Computed values

GaIrNb in No. 187 by DFT (r2SCAN) → unscreened plasma energy of free electrons 5.75 eV, least unscreened plasma energy over polarisations 4.71 eV, lowest plasmon 13.37 eV, sunlight absorbed by an opaque piece 45 %, daylight through a 10 nm film 14 %, width of hyperbolic range 0.16 eV
AgBi4Y2 in No. 115 by r²SCAN+rVV10 → unscreened plasma energy of free electrons 4.96 eV, least unscreened plasma energy over polarisations 2.90 eV, lowest plasmon 13.23 eV, sunlight absorbed by an opaque piece 40 %, daylight through a 10 nm film 29 %, width of hyperbolic range 0.00 eV
Ga3Ti4 in No. 176 by DFT (r2SCAN) → unscreened plasma energy of free electrons 1.82 eV, least unscreened plasma energy over polarisations 1.58 eV, lowest plasmon 16.57 eV, sunlight absorbed by an opaque piece 44 %, daylight through a 10 nm film 20 %, width of hyperbolic range 0.00 eV
CaCuSi in I41md by DFT (r2SCAN) → unscreened plasma energy of free electrons 4.68 eV, least unscreened plasma energy over polarisations 4.48 eV, lowest plasmon 3.47 eV, width of clear window above plasmon 0.00 eV, plasmonic quality −ε1/ε2 at 633 nm 0.49, sunlight absorbed by an opaque piece 43 %
Ca2GeRu2Si in No. 99 by DFT (r2SCAN) → unscreened plasma energy of free electrons 2.32 eV, least unscreened plasma energy over polarisations 1.26 eV, lowest plasmon 16.20 eV, sunlight absorbed by an opaque piece 52 %, daylight through a 10 nm film 33 %, width of hyperbolic range 0.08 eV
Lu7Ni2Te2 in No. 44 by DFT (r2SCAN) → unscreened plasma energy of free electrons 2.18 eV, least unscreened plasma energy over polarisations 0.89 eV, lowest plasmon 15.11 eV, sunlight absorbed by an opaque piece 51 %, daylight through a 10 nm film 35 %, width of hyperbolic range 0.00 eV
Ag3Au2Mg4 in No. 12 by DFT (r2SCAN) → unscreened plasma energy of free electrons 7.61 eV, least unscreened plasma energy over polarisations 7.09 eV, lowest plasmon 7.75 eV, plasmonic quality −ε1/ε2 at 633 nm 1.2, sunlight absorbed by an opaque piece 17 %, daylight through a 10 nm film 29 %
CuNiZn in No. 15 by DFT (r2SCAN) → unscreened plasma energy of free electrons 6.50 eV, least unscreened plasma energy over polarisations 5.47 eV, lowest plasmon 11.29 eV, plasmonic quality −ε1/ε2 at 633 nm 0.44, sunlight absorbed by an opaque piece 33 %, daylight through a 10 nm film 26 %
GaNiRh2 in No. 225 by DFT (r2SCAN) → unscreened plasma energy of free electrons 4.63 eV, lowest plasmon 17.16 eV, plasmonic quality −ε1/ε2 at 633 nm 0.13, sunlight absorbed by an opaque piece 39 %, daylight through a 10 nm film 17 %, mean interband ε2 from 800 to 2500 nm 27
CoCu2Ga in No. 123 by DFT (r2SCAN) → unscreened plasma energy of free electrons 6.41 eV, least unscreened plasma energy over polarisations 6.01 eV, lowest plasmon 15.59 eV, plasmonic quality −ε1/ε2 at 633 nm 0.00, sunlight absorbed by an opaque piece 38 %, daylight through a 10 nm film 22 %
Cd3F12LiRb4 in No. 229 by DFT (r2SCAN) → unscreened plasma energy of free electrons 1.18 eV, lowest plasmon 0.81 eV, width of clear window above plasmon 0.00 eV, sunlight absorbed by an opaque piece 90 %, daylight through a 10 nm film 96 %, mean interband ε2 from 800 to 2500 nm 0.93
GaPd8 in No. 139 by DFT (r2SCAN) → unscreened plasma energy of free electrons 5.56 eV, least unscreened plasma energy over polarisations 5.39 eV, plasmonic quality −ε1/ε2 at 633 nm 0.62, sunlight absorbed by an opaque piece 29 %, daylight through a 10 nm film 25 %, width of hyperbolic range 0.00 eV